Simulation summary

| compound | space group | system | theory | remark | result |
|---|---|---|---|---|---|
| GeSb$_{2}$Te$_{4}$ | R$\bar{3}$m | neutral Ge-on-Sb antisite (GeSb), simulation box of 28 atoms | PBE | doubtful: the average over energy may be far from the value at the Fermi level itself, and can even change the other way | density of states N(E) averaged over approximately E$_{F}$ ± 0.4 eV 0.429 states/eV per atom |
| GaAlNP | R3m | neutral vacant P site (VP), simulation box of 28 atoms | PBE | - | mean outward relaxation of the nearest neighbours around the defect -0.166 Å; maximum change in position of a host atom 0.332 Å |